formula & symmetry & theory & remark & highest zone-center phonon frequency [cm-1] \\
\hline
monoclinic InGa$_4$Al & C2/m & PET-OMat-S (machine-learned potential) & without LO-TO splitting & 224 \\
cubic ZrAuZn$_2$ & Fm-3m & PET-OMAD-S (machine-learned potential) & without LO-TO splitting & 218 \\
orthorhombic TlGaO$_2$ & Ima2 & PBEsol & without LO-TO splitting & 744 \\
monoclinic WIrRh & P2$_1$/m & MACE-MPA-0 (machine-learned potential) & without LO-TO splitting & 192 \\
Hf2CSe & P63/mmc & PET-MAD-S 1.6 (machine-learned potential) & without LO-TO splitting & 580 \\
trigonal Ta$_4$W$_5$ & P-3m1 & EAM (force field) & without LO-TO splitting & 187 \\
tetragonal HfIr$_2$In & I4/mmm & PBEsol & without LO-TO splitting & 188 \\
tetragonal Pt$_8$Te & I4/mmm & PET-OMat-S (machine-learned potential) & without LO-TO splitting & 148 \\
tetragonal Co$_2$Pt$_2$NiAl & P4mm & EAM (force field) & doubtful: it relaxed to a cell whose proportions differ from the given one's by over 8%; without LO-TO splitting & 289 \\
tetragonal SrAg$_2$SbAs & P4/nmm & PBEsol & without LO-TO splitting & 179 \\
cubic Na$_3$NbSe$_4$ & I-43m & PET-OMAD-S (machine-learned potential) & without LO-TO splitting & 296 \\
tetragonal V$_4$Ru$_3$Co & P4/mmm & PBEsol & without LO-TO splitting & 260 \\
orthorhombic ordered Cs$_{0.5}$Li$_{0.5}$CuBr$_2$ & I222 & PBEsol & without LO-TO splitting & 312 \\
monoclinic CsSnFBr$_2$ & P2$_1$/m & PBEsol & without LO-TO splitting & 422 \\
trigonal MnCu$_3$Al$_6$ & P3m1 & PBEsol & without LO-TO splitting & 369 \\
MnFe2Co8Ni & Cmm2 & MACE-MPA-0 (machine-learned potential) & without LO-TO splitting & 223 \\